{"formula": "Cl replacing Si at the NiSi₂(111)/TiN(111) coincidence interface (Si-terminated NiSi₂, N-terminated TiN)", "case": "0.88 nm² of interface per solute atom, surface cell ratio 7:12, relative rotation 10.9°, residual TiN strain -2.8% / -2.8%", "xc": "DFT (PBEsol)", "remark": "not checked against measurements; an idealized interface, with no sites tried inside the TiN; the solute relaxes over 1 Å off that site", "E_seg at the most stable segregation site, relative to a substitutional site in bulk NiSi₂ (negative if bound) [eV]": -1.40}
{"formula": "Mg at a Ni site of the [001] Σ5 (310) symmetric tilt grain boundary in C1 (CaF2-type) NiSi₂", "case": "0.92 nm² per solute atom", "xc": "DFT (r2SCAN)", "remark": "not checked against measurements", "E_seg at the most stable segregation site, relative to a substitutional site in bulk NiSi₂ (negative if bound) [eV]": -3.05}
{"formula": "Ni substituting for Si at the coincidence NiSi₂–α-quartz interface (Si-terminated NiSi₂(111), O-terminated SiO₂(0001))", "case": "Si-site antisite 2.0 Å from the interface, one per 0.88 nm², 7:4 cell match, 19.1° rotation, SiO₂ strain 2.4% and 2.4%", "xc": "DFT (r2SCAN)", "remark": "not checked against measurements; an idealized interface, with no sites tried inside the SiO2; the partner has distorted", "segregation energy relative to a substitutional site in bulk NiSi₂ (negative = favorable segregation) [eV]": 1.45}